Computed values

formula	space group	method	result
TbRh2B2C	I4/mmm, tetragonal	r2SCAN	principal EFG component Vzz at the C site -2.80 ×10²¹ V/m²; carbon electric field gradient (EFG) asymmetry parameter 0.00
Ba3ZnSi2	P21/c	r2SCAN	principal EFG component Vzz at the Zn site -13.5 ×10²¹ V/m²; zinc electric field gradient (EFG) asymmetry parameter 0.07; magnitude of e²qQ/h at the Zn site 39.7 MHz; highest-frequency Zn NQR line 11.9 MHz
CsRbAgBi	P21/m, monoclinic	r2SCAN+rVV10	principal EFG component Vzz at the Cs site -5.86 ×10²¹ V/m²; cesium electric field gradient (EFG) asymmetry parameter 0.02; magnitude of e²qQ/h at the Cs site 0.486 MHz; highest-frequency Cs NQR line 0.104 MHz; principal EFG component Vzz at the Rb site 1.46 ×10²¹ V/m²; rubidium electric field gradient (EFG) asymmetry parameter 0.25
Rb2KVS4	Pmmn, orthorhombic	r2SCAN+rVV10	principal EFG component Vzz at the Rb site -2.42 ×10²¹ V/m²; rubidium electric field gradient (EFG) asymmetry parameter 0.68; magnitude of e²qQ/h at the Rb site 7.82 MHz; highest-frequency Rb NQR line 4.20 MHz; principal EFG component Vzz at the K site -0.90 ×10²¹ V/m²; potassium electric field gradient (EFG) asymmetry parameter 0.14